1. COOH* on CO-precovered Rh(211), 9.4 CO nm⁻², A = 1.07 nm²: RPBE//rev-vdW-DF2 (remark: the same calculation in rev-vdW-DF2 missed its lab check on clean surfaces; the layer rearranges into a higher form than its reference, and a lower one may exist) formation energy (gas-phase references: H2O, CH4, H2) 3.07 eV, E_ads − E_ads(clean surface), positive if weaker 1.38 eV
2. CH2NCH(ads) on Ni2Al3(10-11) with Al termination: optB88-vdW//rev-vdW-DF2 (remark: the same calculation in rev-vdW-DF2 missed its lab check) formation energy (gas-phase references: CH4, NH3, H2) 1.64 eV
3. O vacancy near an interface of the Hf0.5Zr0.5O2/SiO2/Si(001) stack, 1.7 Å into the amorphous Hf0.5Zr0.5O2 from interface 2, the first interface of SiO2 with Hf0.5Zr0.5O2, at a site bonded to 3 Hf, Fermi level at the VBM of Si, against O2 molecules: HISS (remark: one site in one model; not converged with the cell's size; a lower structure may be missing; not checked against measurements) E_form(q = +2) 4.42 eV
4. CH2OH adsorbed on Ru(0001) precovered with 9.8 CO per nm², 1.02 nm² cell: rev-vdW-DF2 (remark: this method missed its lab check on clean surfaces) formation energy (gas-phase references: CH4, H2O, H2) 0.80 eV, E_ads − E_ads(clean surface), positive if weaker 0.02 eV
5. an O vacancy near the interface of SiO2 on Si(111), 2.2 Å into the amorphous SiO2 from interface 2, at a site bonded to 2 Si, Fermi level at the VBM of Si, against O2 molecules: HISS (remark: one site in one model; the carrier is trapped on other atoms nearby; its rebonding leaves an atom further out short of a bond; not checked against measurements) E_form(q = +1) 6.16 eV
6. H_i defect in amorphous In-Y oxide, cation ratio In:Y = 5:1, site-averaged, E_F at the CBM, relative to ½H2: HSE06 hybrid DFT (remark: a learned potential made the glass; not checked against measurements) E_form, charge state +1 -0.73 eV, defect formation energy for q = -1, with only the hydride counted at q = -1 1.11 eV
7. HCOO adsorbed on Ir(111) precovered with 1.9 (Cp) per nm², 1.61 nm² cell: RPBE//rev-vdW-DF2 (remark: the same calculation in rev-vdW-DF2 missed its lab check on clean surfaces; the layer has a lower arrangement that the search missed) formation energy (gas-phase references: H2O, CH4, H2) 2.29 eV
8. PH* on Al/Cu-terminated θ-CuAl2(101): optB88-vdW//rev-vdW-DF2 (remark: the same calculation in rev-vdW-DF2 missed its lab check) ΔE_f [PH3(g)/H2(g) reference] -0.75 eV
9. vacant S site near the amorphous SiO2/monolayer MoS2 interface, 1.5 Å into the monolayer MoS2 from interface 2, at a site bonded to 3 Mo, Fermi level at the VBM of monolayer MoS2, against orthorhombic S8: HSE06+D3(BJ) (remark: one site in one model; includes a wider rearrangement of the stack; not converged with the cell's size; the defect moves or rebonds away from this site; not checked against measurements) E_form(q = 0) 3.38 eV
10. Hf_Zn near the a-HfO2/a-InGaZn4O7 interface, 2.1 Å into the amorphous InGaZn4O7 from interface 1, at a site bonded to 4 O, Fermi level at the VBM of amorphous InGaZn4O7, against hcp Hf and hcp Zn: r2SCAN meta-GGA (remark: one site in one model; not converged with the cell's size; not checked against measurements) E_form(q = +2) -9.06 eV
11. Ga on Si's site near the interface of Si3N4 on the polar faces of Al0.25Ga0.75N, 4.0 Å into the amorphous Si3N4 from interface 1, the metal face, (0001), of Al0.25Ga0.75N against Si3N4, at a site bonded to 4 N, Fermi level at the VBM of Al0.25Ga0.75N, against α-Ga and Si: HSE06 hybrid DFT (remark: one site in one model; its rebonding leaves an atom further out short of a bond; a hybrid's energy for a metal is a doubtful reference; not checked against measurements) E_form(q = +1) 3.12 eV
12. atomic Si adsorbed on Co/Si-terminated CoSi(100) precovered with 13.7 Si per nm², 1.17 nm² cell: RPBE//rev-vdW-DF2 (remark: the same calculation in rev-vdW-DF2 missed its lab check on clean surfaces; the surface itself rearranges) ΔE_f [SiH4(g)/H2(g) reference] 0.22 eV, E_ads − E_ads(clean surface), positive if weaker 0.28 eV